Calculated properties

With transition-state theory on HSE06-D3(BJ)//r2SCAN+rVV10, we obtain for hexafluoroacetylacetone (enol) adsorbed on methylated amorphous SiO2 with 2.8 Si-CH3/nm² and 1.4 OH/nm² (model of SiOCH) (1.45 nm² cell) (remark: not checked against measurements; one patch of a glass that a learned potential made; the slab may have a lower form) a k_B T² d ln k_des/dT for molecular desorption at 250 °C of 0.66 eV, a log10[k_des,mol (s⁻¹)] at 150 °C of 10.3, a log10[k_des,mol (s⁻¹)] at 250 °C of 11.8 and a log10[k_des,mol (s⁻¹)] at 350 °C of 12.8. With r2SCAN with semicore states, we obtain for an O atom (bonded to 3 In at 2.10 to 2.17 Å) in amorphous In-Ga-Zn-O (In:Ga:Zn = 5:1:6) (defect-free, quenched sample 4) (remark: such values missed their lab check; a learned potential made the glass) a ¹⁷O NMR quadrupolar coupling parameter C_Q of 3.47 MHz.